First-principles data

vdW-DF2 predicts that ZnAlGaSeTe3 (P1) has an E_f of -0.6 eV atom⁻¹.

mBEEF gives AlInPd2Ba (P4/nmm, No. 129) (remark: doubtful: it includes the strain energy of another functional's geometry) an E_f of -0.8 eV atom⁻¹.

GGA-PBEsol predicts that InGaAl4Sb6 (Cm) has an E_f of -0.1 eV atom⁻¹.

OFR2 gives InAu3Ag2 (C2, No. 5) (remark: doubtful: it includes the strain energy of another functional's geometry) an E_f of -0.1 eV atom⁻¹.

HSE predicts that Zn3S2Te (P63mc) has an E_f of -0.8 eV atom⁻¹.

vdW-DF2 gives Au6SrSi (R-3m, No. 166) (remark: doubtful: it includes the strain energy of another functional's geometry) an E_f of -0.2 eV atom⁻¹.

r²SCAN gives AlPtTh (P-62m, No. 189) an E_f of -1.2 eV atom⁻¹.

rVV10 predicts that a nanosheet of AlInTe3 (R3m, No. 160) (thickness 1 layer) has an E_f of -0.2 eV atom⁻¹.

vdW-DF3-opt2 predicts that KAg2 (P63/mmc) (remark: doubtful: it includes the strain energy of another functional's geometry) has an E_f of 0.0 eV atom⁻¹.

GGA-PBEsol predicts that HfTa4Ti3Si4 (Amm2) has an E_f of -0.7 eV atom⁻¹.

r²SCAN gives SnZnNb4C2 (P-6m2, No. 187) an E_f of -0.5 eV atom⁻¹.

r2SCAN+SOC predicts that La3AuAl3Si2 (P-62m) (remark: doubtful: it includes the strain energy of another functional's geometry) has an E_f of -0.7 eV atom⁻¹.

r²SCAN gives ZrKF5 (Immm, No. 71) an E_f of -3.8 eV atom⁻¹.

r²SCAN predicts that Ba2Ag5BiS6 (C2/m) has an E_f of -0.9 eV atom⁻¹.

GGA-PBEsol predicts that Ag2AuSiSe4 (I-42m, No. 121) has an E_f of -0.1 eV atom⁻¹.

PBEsol+D3(BJ) predicts that Cs2IBr3F2 (I4mm, No. 107) (remark: doubtful: it includes the strain energy of another functional's geometry) has an E_f of -1.6 eV atom⁻¹.